Calculated properties

1. the gas-phase dissociative electron attachment e⁻ + Si(iBu)F2 → SiF2 + iBu⁻: ωB97M-V//ωB97X-D3(BJ) (remark: not checked against measurements) thermochemical threshold at 0 K 1.43 eV
2. dissociative (e,2e) reaction of gas-phase In(OAc)₃ leading to neutral In(OAc)₂ and structurally rearranged OAc⁺: r²SCAN-D4//ωB97X-D3(BJ) (remark: not checked against measurements) thermochemical threshold at 0 K 11.80 eV